Calculated properties

According to optB88-vdW, trigonal Ba1 Ir1 O6 Pb1 in No. 149 has a net magnetization of 0.12 μB per atom.